As2Ga2InP (No. 44), -2% (001) biaxial strain by GGA-PBE → CBM effective mass 0.04 m_e
C15 Co2Ti by PET-OMat-S (machine-learned potential) → E_f -0.3 eV/atom
YSc2In2N5 (R3m), -3% biaxial strain in the (0001) plane by GGA-PBE → lattice strain Δd/d0 of the (0001) planes 1.596 %
SrZnNF (P4/nmm) by SevenNet-0+D3(BJ) (machine-learned potential) → compression modulus 70 GPa
O4Rb4Sn (No. 2), ε_[100] = +1%, uniaxial by PBEsol0 → calculated bandgap energy 4.3 eV
α-cristobalite GeO2 (No. 92) by DFT-LDA → Voigt–Reuss–Hill shear modulus 27.24 GPa, Hill-averaged Young's modulus 60.78 GPa, elastic tensor component C11 57.36 GPa, elastic tensor component C12 3.21 GPa, elastic tensor component C13 15.40 GPa; vs experiment: GeO2 (amorphous, vitreous): Young's modulus 43.3 GPa (298 K); GeO2 (tetragonal, P42/mnm): shear modulus 150 GPa
CdO2Sn (No. 129) by HSEsol → calculated bandgap energy 1.4 eV
S5TaV (No. 25), pressure: 9 GPa by GGA-PBE (remark: doubtful) → average volume per atom 20 Å³ per atom